Calculated properties

| Compound | Case | Functional | Result |
|---|---|---|---|
| intermediate in the gas-phase ligand-exchange reaction WOCl₄ + Ga(CH₃)₃ → WO(CH₃)Cl₃ + Ga(CH₃)₂Cl | singlet state, old and new bonds both present | ωB97X-D3(BJ) | W-Cl distance (bond that the reaction breaks) 2.42 Å; W-Cl Mayer bond order (bond that the reaction breaks) 0.73; Ga-C distance (bond that the reaction breaks) 2.07 Å; Ga-C Mayer bond order (bond that the reaction breaks) 0.67; W-C distance (bond that the reaction forms) 2.64 Å; W-C Mayer bond order (bond that the reaction forms) 0.41 |
| the gas-phase protolysis WO2Cl2 + (CH3)2NNH2 → WO2(CH3N(CH3)NH)Cl + HCl | - | ωB97X-D3(BJ) | W-Cl distance (reacting bond in the first reactant) 2.25 Å; W-Cl Mayer bond order (reacting bond in the first reactant) 1.09; Hirshfeld charge on the W in the first reactant 0.78 e; H-N distance (reacting bond in the second reactant) 1.01 Å; H-N Mayer bond order (reacting bond in the second reactant) 0.99 |
| exchange reaction WBr₅(g) + BCl₃(g) → WBr₄Cl(g) + BBrCl₂(g) | - | ωB97X-D3(BJ) | W-Cl distance (new bond in the first product) 2.21 Å; W-Cl Mayer bond order (new bond in the first product) 1.25; Hirshfeld charge on the W in the first product 0.41 e; B-Br distance (new bond in the second product) 1.90 Å; B-Br Mayer bond order (new bond in the second product) 1.34; Hirshfeld charge on the B in the second product 0.14 e |